Simulation summary

orthorhombic O5TiY2, As_Ti center by the study of a defect in HSE06 (with r2SCAN's lattice and size correction) -> As's donor level below the conduction-band bottom, by HSE06 1.48 eV, defect's acceptor level by HSE06, above the valence-band top 3.75 eV, defect's deepest level by HSE06, from the nearer band edge 1.48 eV